Calculated properties

Crystal	Case	Theory	Remark	log10 of the uptake selectivity for Cu(111) over SiO2 (ratio of rates) at 250 °C	log10 of the uptake selectivity for Cu(111) over SiO2 (ratio of rates) at 400 °C
bare Cu(111) as against amorphous SiO2 with 4.1 × 10¹⁴ OH/cm²	initial uptake of TiI4 with no inhibitor, precursor gas at 10 Pa	transition-state theory on rev-vdW-DF2//r2SCAN+rVV10 (no better than guessing on published processes)	this method missed its lab check on sticking probabilities; first steps on ideal surfaces, not a film's selectivity; one patch of a glass that a learned potential made; the slab has a lower form; this approach missed its lab check on selectivity; uptake on Cu(111) may be too high; uptake on SiO2 may be too low	3.2	3.4